* monoclinic Rb2SrSnBr6 [P21/c, no. 14]: r2SCAN+rVV10 formation energy -1.8 eV per atom
* monoclinic Li3Ni2OsO6 [C2/m, no. 12]: r2SCAN+U energy above hull 1 meV/atom, density 6.42 g/cm³, formation energy with spin-orbit coupling -1.664 eV/atom
* TaNb6Pd [Pm-3]: DFT-r2SCAN volume 18 Å³ per atom
* trigonal MgAg3Ga7 [P3m1, no. 156]: DFT-r2SCAN permittivity at 633 nm (ε1) -32, permittivity at 633 nm (ε2) 25